Computed values

When a Zn atom (bonded to 5 O; 3.87 Å from the defect) at an O vacancy (charge +2; the missing O was bonded to 2 In, 1 Ga and 1 Zn; nearest metals Zn at 2.5 Å, In at 2.5 Å, Ga at 2.7 Å, In at 2.8 Å and Zn at 3.1 Å) in am-InGaZnO4 is calculated with HSE06 on r2SCAN geometries (remark: such values missed their lab check; a learned potential made the glass), the quadrupole coupling C_Q of ⁶⁷Zn is 39.0 MHz.